First-principles data

We ran HSE06-D3(BJ)//r²SCAN+rVV10 on the etch step (*Ge)GeHCl2 → *GeH + GeCl2(g) (GeCl2 leaving) on Ge(111), with one H on each top Ge atom (1.25 nm² cell) (remark: its k-points omit Γ, so the gap may be too wide) and found that its calculated gap between the highest occupied and lowest unoccupied levels of the thin slab before reaction, including surface states is 1.82 eV, its highest occupied orbital energy of the initial slab on the absolute vacuum scale is -5.32 eV, its lowest unoccupied level of the slab relative to the vacuum level before reaction is -3.50 eV, its calculated E_g of the thin slab at the TS, surface states included is 1.53 eV, its calculated thin-slab E_gap incl. surface states after reaction and desorption of any volatile product is 1.82 eV and its vacuum-referenced energy of the slab's highest occupied state after reaction and desorption of any volatile product is -4.87 eV.
When the etch step (*O)2SiF2 + ClF3(g) → (*O)SiF3 + *OClF2 (ClF3 breaking the Si-O back bond) on amorphous SiO2 with a surface F coverage of 4.1 nm⁻² (Si site with initial bond lengths Si-F 1.56, 1.58 Å and Si-O 1.60, 1.61 Å, breaking the 1.61 Å bond, 1.45 nm² cell) is calculated with HSE06-D3(BJ)//r²SCAN+rVV10 (remark: one edge is a state of the slab's back; one patch of a glass that a learned potential made; one site of one small amorphous model; the surface is metastable, as it has a lower form), the calculated gap between the highest occupied and lowest unoccupied levels of the thin slab before reaction, including surface states is 7.63 eV, the highest occupied orbital energy of the initial slab on the absolute vacuum scale is -9.82 eV, the lowest unoccupied level of the slab relative to the vacuum level before reaction is -2.19 eV, the calculated E_g of the thin slab at the TS, surface states included is 4.24 eV and the calculated energy gap E_g of the thin slab with its surface states after reaction, before product desorption is 5.02 eV.
When the etch step (*N)2SiF2 + HF(g) + H2O(g) → (*N)SiF3 + *NH + H2O(g) (HF breaking the Si-N back bond, with H2O as the proton's relay; once the site has reacted with 1 HF; the site also has a dative bond to *NH) on a-Si3N4 surface model with 4.3 NH2 sites and 4.3 NH sites per nm² (at the Si that starts bonded to F at 1.64, F at 1.68, N at 1.86, N at 1.96 and N at 1.96 Å, whose 1.86 Å bond breaks, 1.16 nm² cell) is calculated with r²SCAN+rVV10 (remark: one patch of a glass that a learned potential made; one site of one small amorphous model; the surface is metastable, as it has a lower form), the calculated gap between the highest occupied and lowest unoccupied levels of the thin slab before reaction, including surface states is 3.72 eV.
When the reaction NH3(g) + C2H5* → NH2* + C2H6(g) (exchange with a surface group; the molecule's H atom bonds to the surface group's C atom, and the rest of the molecule stays on the surface) at a surface Al atom on otherwise clean AlN(10-10) (H on an adjacent N atom, 1.23 nm² surface cell) is calculated with HSE06-D3(BJ)//r²SCAN+rVV10 (remark: its k-points omit Γ, so the gap may be too wide), the calculated gap between the highest occupied and lowest unoccupied levels of the unreacted thin slab (surface states included) is 4.07 eV, the top of the slab's occupied states referenced to vacuum before the step is -6.13 eV, the slab LUMO energy relative to vacuum before the reaction step is -2.06 eV, the calculated thin-slab E_g at the TS including surface states is 3.70 eV, the calculated energy gap of the reacted thin slab including surface states once any gaseous product has left is 3.81 eV and the vacuum-referenced highest occupied level of the reacted slab once any volatile product has desorbed is -5.61 eV.
When the etch step (*Ge)GeH3 → *GeH + GeH2(g) (GeH2 leaving; once the site has reacted with 2 H2) on (100)-oriented Si0.5Ge0.5 with a 2×1 surface whose dimer atoms each carry one H (computational cell spanning 1.22 nm² in the surface plane) is calculated with HSE06-D3(BJ)//r²SCAN+rVV10 (remark: its k-points omit Γ, so the gap may be too wide; may include the relief of strain in an etched pit; one random arrangement of the alloy), the calculated thin-slab E_gap incl. surface states after reaction and desorption of any volatile product is 2.23 eV, the vacuum-referenced energy of the slab's highest occupied state after reaction and desorption of any volatile product is -5.30 eV and the lowest unoccupied eigenvalue of the reacted slab, referenced to the vacuum level, with no gas-phase products present is -3.07 eV.
We ran r²SCAN+rVV10 on the etch step Br2(g) → Br (on a further Si) + Br (on a further Si), with the surface's Si-Si parted, and Si-H formed (the first reaction of Br2 near the Ge-Si back bond of (*Si)GeBr3) on Si(111):H (1 H per top Si) (computational cell spanning 1.15 nm² in the surface plane) (remark: its k-points omit Γ, so the gap may be too wide) and found that its calculated gap between the highest occupied and lowest unoccupied levels of the thin slab before reaction, including surface states is 1.43 eV, its calculated E_g of the thin slab at the TS, surface states included is 1.04 eV and its calculated energy gap E_g of the thin slab with its surface states after reaction, before product desorption is 1.32 eV.
When the reaction O-WF5* + H2O → O-WF4(OH)* + HF (co-reactant's ligand exchange; following O-H* + WF6 → O-WF5* + HF; the grafted W is bonded to one O of the surface) on hydroxylated α-Al2O3(0001) (15.3 bridging OH nm⁻²) (calculated in a cell of 1.37 square nanometers) is calculated with HSE06-D3(BJ)//r²SCAN+rVV10, the calculated gap between the highest occupied and lowest unoccupied levels of the unreacted thin slab (surface states included) is 3.65 eV, the top of the slab's occupied states referenced to vacuum before the step is -7.75 eV, the slab LUMO energy relative to vacuum before the reaction step is -4.09 eV and the calculated thin-slab E_g at the TS including surface states is 4.28 eV.
When the etch step (*NH)2(*O)Si(OH) + H2O(g) + H2O(g) → (*NH)2Si(OH)2 + *OH + H2O(g) (H2O breaking the Si-O back bond, with a second H2O as the proton's relay) on a-Si2N2O (1.7 NH2 nm⁻², 3.4 OH nm⁻², 3.4 NH nm⁻²) (Si site with initial bond lengths Si-O 1.62, 1.66 Å and Si-N 1.70, 1.73 Å, breaking the 1.66 Å bond, 1.18 nm² cell) is calculated with HSE06-D3(BJ)//r²SCAN+rVV10 (remark: one patch of a glass that a learned potential made; one site of one small amorphous model; the surface is metastable, as it has a lower form), the calculated gap between the highest occupied and lowest unoccupied levels of the thin slab before reaction, including surface states is 5.19 eV, the highest occupied orbital energy of the initial slab on the absolute vacuum scale is -6.25 eV, the lowest unoccupied level of the slab relative to the vacuum level before reaction is -1.06 eV and the calculated E_g of the thin slab at the TS, surface states included is 4.80 eV.
We ran HSE06-D3(BJ)//r²SCAN+rVV10 on the reaction Zn(CH3)2(g) → ZnCH3* + CH3* (dissociative adsorption; ZnCH3 goes to the P atom and CH3 to the Ga atom) at two bonded surface atoms (bare Ga and bare P) on clean (110) surface of GaP (calculated in a cell of 1.25 square nanometers) (remark: its k-points omit Γ, so the gap may be too wide) and found that its calculated gap between the highest occupied and lowest unoccupied levels of the unreacted thin slab (surface states included) is 2.34 eV, its top of the slab's occupied states referenced to vacuum before the step is -6.03 eV and its slab LUMO energy relative to vacuum before the reaction step is -3.69 eV.
When the etch step *NH2 + *NH → *N + NH3(g) (NH3 forming from NH2 and a neighbouring NH; once the site has reacted with 3 HBr) on clean GaN(10-10) (computational cell spanning 0.99 nm² in the surface plane) is calculated with HSE06-D3(BJ)//r²SCAN+rVV10, the calculated E_g of the thin slab at the TS, surface states included is 2.78 eV, the calculated thin-slab E_gap incl. surface states after reaction and desorption of any volatile product is 2.60 eV, the vacuum-referenced energy of the slab's highest occupied state after reaction and desorption of any volatile product is -7.38 eV and the lowest unoccupied eigenvalue of the reacted slab, referenced to the vacuum level, with no gas-phase products present is -4.78 eV.
When the reaction O-H* + AlHMe2 → O-AlMe2* + H2 (first ligand exchange) on hydroxylated monoclinic HfO2(-111), with 2.3 terminal OH and 2.3 bridging OH per nm² (1.31 nm² cell) is calculated with HSE06-D3(BJ)//r²SCAN+rVV10, the calculated gap between the highest occupied and lowest unoccupied levels of the unreacted thin slab (surface states included) is 5.93 eV, the top of the slab's occupied states referenced to vacuum before the step is -7.75 eV, the slab LUMO energy relative to vacuum before the reaction step is -1.82 eV, the calculated energy gap of the reacted thin slab including surface states once any gaseous product has left is 5.33 eV, the vacuum-referenced highest occupied level of the reacted slab once any volatile product has desorbed is -7.17 eV and the lowest unoccupied eigenvalue of the final-state slab (E_vac = 0, any gas-phase product removed) is -1.83 eV.